First-principles data

alpha-quartz SiO2 in P3221, C on Si's site next to P on Si's site, charge +1, C1 symmetry, local vibrational mode: the highest of 4 / PBEsol at r2SCAN's lattice (remark: its lab check passed, but had no case like this) / ν_harm 1514 cm⁻¹
Si(100)-p(2×2) (clean, buckled dimers), band of the Si-Si stretch of Si bonded to three C and Si (mixed with the motion of the slab's own bonds; one mode per cell) at the reacting site after the step SiMe3Cl → SiMe3* + Cl*, 1.2 nm² supercell / rev-vdW-DF2 (remark: the product may have lower forms) / ν̃_harm 445 cm⁻¹